Computed values

Task: estimate the r2SCAN meta-GGA result for Br2 I1 Li1 Sr1 (space group P6_3/mmc, #194).
Answer: volume 33.8 Å³ per atom